Calculated properties

Compound	Symmetry	Functional	Atomic volume [Å³ per atom]
Sn5Se2I6	C2/m	r2SCAN+rVV10	35.2